Calculated properties

[Ce(NH2O)(H2O)6]²⁺ complex in water, distorted dodecahedral, doublet, ligand bound by 1 O on N and 1 amine N; ligand, in any protonation state: hydroxylamine by B3LYP-D4/C-PCM with no outer waters => bond length from Ce to the ligand's O on N 2.271 Å, bond length from Ce to the ligand's amine N 2.515 Å, shortest bond length from Ce to water 2.588 Å, longest bond length from Ce to water 2.630 Å